Task: estimate the r2SCAN, harmonic result for tetragonal lanthanum gold silicide (LaAu2Si2) (I4/mmm) (element: Au).
Answer: one-dimensional root-mean-square displacement of gold at 298 K from r2SCAN 0.102 Å